Simulation summary

When Sc4FeZnAlGa (space group R3m) is calculated with PET-OMat-S (machine-learned potential), the formation energy is -0.40 eV/atom.
When Pd5S5O3 (space group Cm) (in the Ni5S5O3 lattice) is calculated with HSEsol, the calculated bandgap is 0.00 eV.
We ran HSE12s on VTaSiC3 (space group P3m1) and found that its N(E) within ~0.2 eV of EF is 0.329 states/eV per atom.
When Sr4GeSeI2 (space group P2/m) is calculated with PBE0, the strong-absorption onset (α = 10 μm⁻¹) is 2.345 eV, the 589 nm reflectivity is 22.33 %, the real part of the complex refractive index at 589 nm is 2.741, the k at 589 nm is 0.350, the real part of the complex refractive index at 193 nm is 2.119 and the k at 193 nm is 1.103.